DFT results

formula; symmetry; case; theory; remark; ΔE_sub [eV]
WAl₁₂; Im3̄; Sn-on-Al substitution, 1 of 24 replaced; HSE06; doubtful; 0.54
LaSc₂Zn; P4/mmm; Lu-on-Sc substitution, 1 of 16 replaced; PET-OMat-S (machine-learned potential); -; -0.03
Y6P3TeSe2; P-1; Br substituting for Se, 1 in 6; HSE06; doubtful: it includes the strain energy of another functional's geometry; 1.37
Rb₂NaHgF₆; Fm3̄m; Cd-on-Hg substitution, 1 of 4 replaced; r2SCAN; doubtful: the cells may differ in a second way, such as a distortion that only some of them made, so their differences needn't come from the stated change; -2.35